Simulation summary

formula; case; method; remark; result
the reaction CHCHCCH2O* → CHCHCCHO* + H* on Ru(10-15); -; harmonic transition-state theory on rev-vdW-DF2; this method missed its lab check on barriers; "decadic logarithm of the forward rate coefficient in s⁻¹ at 200 °C 8.9; decadic logarithm of the forward rate coefficient in s⁻¹ at 300 °C 9.8; decadic logarithm of the forward rate coefficient in s⁻¹ at 400 °C 10.4; log10 of the backward rate constant in site⁻¹ s⁻¹ at 300 °C and unit coverages 4.7"
4H-silicon carbide; O at the C position, 4H polytype, charge 0, on the C site with 4 Si at 1.89 Å, atom: O with 2 Si at 1.68 Å, part of the defect; DFT-r2SCAN; -; ground-state Bader charge of O -1.66 e